| Compound | Space group | System | Functional | Remark | Result |
|---|---|---|---|---|---|
| amorphous Ga-Zn oxide (Ga:Zn = 1:5) | - | O atom (bonded to 2 Ga and 1 Zn; 3.69 Å from the defect) at interstitial H (charge +1; as a hydroxyl; nearest metals Zn at 2.5 Å, Zn at 2.6 Å, Zn at 2.6 Å, Zn at 2.7 Å and Zn at 2.7 Å) | DFT-r2SCAN | such values missed their lab check; a learned potential made the glass; includes a lasting rearrangement of the glass | ¹⁷O quadrupole coupling constant (C_Q) 4.99 MHz; quadrupolar asymmetry 0.86 |
| wurtzite AlN | - | Mg_Al–Ti_Al complex, charge -1, spin 1/2, about Cs symmetry, nucleus: N with 3 Al at 1.87 Å and 1 Ti at 2.09 Å, 2.09 Å from the atom with the most spin | DD-PBE0 on HSE06 geometries | - | isotropic part of the nitrogen-14 hyperfine tensor -3.02 MHz; dipolar hyperfine coupling T of ¹⁴N (A∥ = A_iso + 2T) 1.20 MHz; CQ(¹⁴N) 0.29 MHz; ∫(ρ↑ − ρ↓) dV over the atom's Voronoi cell 0.029 electrons |
| initially clean Pd(111) after adsorption of 15.3 F atoms per nm² | - | removal of one surface atom as PdF2(g), 0.79 nm² supercell | rev-vdW-DF2//r2SCAN+rVV10 | not checked against measurements; a rebuilt layer, which a real surface needn't reach; an upper bound; its electronic state is in doubt; r2SCAN+rVV10's magnetism here may be an artefact | lowest-energy removal cost among the sites examined, any ligands taken off the surface 3.11 eV |
| single Mo atom adsorbed on Pt(111) at a biaxial strain of −1.5% | - | - | r2SCAN+rVV10 | this method missed its lab check on metal adatoms; the program warned about an electronic state | adsorption energy referenced to the isolated gas-phase atom (negative if bound) -4.171 eV |
| bare Ni(111) | - | reaction TiCl4 → TiCl3* + Cl* (dissociative adsorption), 0.83 nm² cell | transition-state theory on r2SCAN+rVV10 | this method missed its lab check on barriers | log10 of the surface reaction rate constant in s⁻¹, starting from the adsorbed state, at 100 °C 9.5; log10 of the surface reaction rate constant in s⁻¹, starting from the adsorbed state, at 200 °C 10.2; log10 of the surface reaction rate constant in s⁻¹, starting from the adsorbed state, at 300 °C 10.7; log10 of the surface reaction rate constant in s⁻¹, starting from the adsorbed state, at 400 °C 11.1 |
| otherwise H-terminated Si(110) | - | band of the rock of BH2 bonded to two Ge (mixed with the twist of BH2 bonded to two Ge; one mode per cell) at the reacting site after the step B2H6(g) → BH3* + BH3(g) (at two bonded surface atoms (bare Ge and bare Ge)), 1.3 nm² surface cell | DFT-PBEsol | not checked against measurements; the product may have lower forms; rough, from few k-points | per-cell infrared absorption intensity summed over x and y in the surface plane 130 km/mol |
| titanium silicide (TiSi2) | Cmcm | Co_Si, energetically preferred site among the inequivalent ones | DFT-r2SCAN | - | QTAIM atomic charge q(Co) -0.52 e; magnetic moment on the Co atom 0.6 μB; defect relaxation volume -3.7 Å^3; minimum Co-Si distance 2.39 Å; minimum Co-Ti distance 2.56 Å |
| substitutional Ni on Al sites at the Σ5 (310)[001] STGB in L1₂ Al3Sc | - | number of solute atoms per unit GB area = 1.89 nm⁻² | DFT-r2SCAN | - | minimum Ni-Al distance 2.41 Å; normal expansion relative to the clean grain boundary -0.14 Å |